DFT results

crystal & space group & system & theory & remark & result \\
\hline
rhombohedral Ba$_{6}$Ni$_{5}$O$_{15}$ & R32, rhombohedral & Se$_{Ni}$ center (site 2 of 3), 1 in 5 & SCAN+rVV10 & doubtful: it includes the strain energy of another functional's geometry & substitution energy 0.42 eV \\
monoclinic Na$_{2}$GaI$_{3}$ & C2/m, monoclinic & - & RS-DDH & - & calculated maximum gap around the Fermi energy 3.956 eV; calculated occupied-unoccupied gap 3.956 eV \\
Sr2Au3Al6 & P31m & La substituting for Sr, 1 in 6 & r²SCAN+rVV10 & - & mean density of states in a window of roughly ±0.4 eV centred on E$_{F}$ 0.394 states/eV per atom \\
trigonal HfMoGe & P31m, trigonal & neutral V$_{Ge}$ center (next to 6 Hf and 3 Mo), 27-atom cell & HSE06 hybrid DFT & - & mean density of states in a window of roughly ±0.4 eV centred on E$_{F}$ 0.587 states/eV per atom \\